Computed values

Q: What does r²SCAN+rVV10 give for a loss peak (mostly the O-H stretch of OH bonded to Si) in the infrared difference spectrum (after less before, reacting groups only, field normal to the surface, 20 cm-1 line width) of the step O-H* + SiPh(OMe)3 → O-SiPh(OMe)2* + MeOH on Q³ α-cristobalite SiO2(101) surface (4.9 SiOH nm⁻²) (simulation cell of 1.6 nm²) (remark: not checked against measurements; the product may have lower forms)?
A: The IR intensity loss per cell (equivalent single line of the same peak height) is 12 km/mol.